First-principles data

Within HSE06, a Mn_Ti center in rutile TiO2 [#136] (charge 0, spin 3/2, about D2h symmetry, nucleus: Mn with 6 O at 1.90 to 1.93 Å, part of the defect and with the most spin) is found to have a ∫(ρ↑ − ρ↓) dV over the atom's Voronoi cell of 2.946 electrons, a N_s↑ − N_s↓ in the atom's PAW sphere of 0.016 electrons, a site-projected net spin of p character (PAW sphere) of 0.029 electrons and a N_d↑ − N_d↓ in the atom's PAW sphere of 2.910 electrons.

The V_Sn-Sb_Sn associate in rutile SnO2 (charge -2, spin 1/2, about C1 symmetry, nucleus: Sn with 6 O at 2.02 to 2.08 Å, 2.06 Å from the atom with the most spin) was studied in HSE06 (remark: not fully relaxed), where its ∫(ρ↑ − ρ↓) dV over the atom's Voronoi cell equals -0.007 electrons, its N_s↑ − N_s↓ in the atom's PAW sphere equals -0.006 electrons, its site-projected net spin of p character (PAW sphere) equals -0.008 electrons and its f-orbital spin population in the atom's PAW sphere equals 0.003 electrons.

Within r2SCAN on HSE06 geometries, the Ta_Hf-S_O associate in baddeleyite-type HfO2 (charge 0, spin 1/2, on the O site with 3 Hf at a mean 2.08 Å, about C1 symmetry, nucleus: Ta with 6 O at 2.08 to 2.21 Å and 1 S at 2.32 Å, part of the defect and with the most spin) is found to have a ∫(ρ↑ − ρ↓) dV over the atom's Voronoi cell of 0.628 electrons.

Ni on Si's site in zinc-blende SiGe [F-43m] (an ordered alloy, charge -1, spin 1/2, about Cs symmetry, nucleus: Ge with 1 Ni at 2.35 Å and 3 Si at 2.39 to 2.44 Å, 2.35 Å from the atom with the most spin, mean of 2 alike) was studied in PBEsol on HSE06 geometries (remark: not the lowest state that a search found; not HSE06's ground state), where its ∫(ρ↑ − ρ↓) dV over the atom's Voronoi cell equals 0.089 electrons.